DFT results

At the an optimally tuned hybrid with spin-orbit coupling level, RbScO₂ in R3̄m shows a theoretical band-gap energy of 5.76 eV.